Compound  System  Theory  Remark  log10 of the defect diffusion coefficient in cm²/s at 100 °C, with the Fermi level at the CBM and trapping at charge 0  log10 of the defect diffusion coefficient in cm²/s at 200 °C, with the Fermi level at the CBM and trapping at charge 0  log10 of the defect diffusion coefficient in cm²/s at 300 °C, with the Fermi level at the CBM and trapping at charge 0  log10 of the defect diffusion coefficient in cm²/s at 400 °C, with the Fermi level at the CBM and trapping at charge 0
oxygen vacancy in amorphous InGaZnO4 (cooling rate 3 K/ps)  168-atom supercell, sample 6  DD-PBE0 + transition-state theory with r²SCAN prefactors  a learned potential made the glass; not checked against measurements  -24.1  -19.3  -16.2  -14.0